Ge₃Si₂C (11-20) (P3m1, #156), thickness t = 7.4 Å by PBEsol -> work function 4.64 eV
Ni3Al (Pmmn), (100) surface, 4.0 Å film by PET-OMat-S (machine-learned potential) -> surface energy 1.83 J/m²
Ir₃Ni (11-20) (P-6m2, #187), thickness t = 6.7 Å by PBEsol -> computed band gap 0.00 eV
Ni3CuAl4 (Pmmm), neutral Al vacancy (next to 4 Cu and 4 Ni), 32-atom cell by r²SCAN+rVV10 -> density of states within about 0.4 eV of the Fermi level 0.363 states/eV per atom